clean Ru(0001), C atom (bonded to 3 H and C) of intact adsorbed Si(nPr)(OMe)3, θ = 0.63 nm⁻² by r2SCAN ΔSCF on r2SCAN+rVV10 geometries (remark: not checked against measurements) → core-level C 1s binding-energy shift (relative to C bonded to 3 H and C in gaseous Si(nPr)(OMe)3, after adding the adsorbate-free surface's work function) -0.86 eV, initial-state part of the C 1s shift (relative to C bonded to 3 H and C in gaseous Si(nPr)(OMe)3, after adding the adsorbate-free surface's work function) 1.09 eV, final-state (screening) part of the C 1s shift (relative to C bonded to 3 H and C in gaseous Si(nPr)(OMe)3, after adding the adsorbate-free surface's work function) -1.95 eV